crystal, space group, system, theory, remark, γ_surf [J/m^2]
Cd2Zn2SeTe3(11-20), R3m, 6.7 Å thick film, PBE, -, 0.24
WPtPd(1 0 0), Imm2, 5.5 Å thick film, PBEsol, -, 2.52
Ni2SiGe(1 1 0), Pmc2_1, 8.7 Å thick film, PBE, doubtful: it includes the strain energy of another functional's geometry, 1.34
InGaS3, Cm, "(010) surface, 3.8 Å film", PBE, -, 0.21